Ag2HgGeS4 in I-42m; GW (G₀W₀@r2SCAN); quasiparticle weight at valence top: 0.74; quasiparticle weight at conduction bottom: 0.78